Within HSE06, CdMgS2Te2Zn2 (space group P2) (remark: doubtful: it includes the strain energy of another functional's geometry) is found to have a mixing energy relative to MgCdZn2S4 and MgCdZn2Te4 in the P-42m structure of 53.11 meV per atom.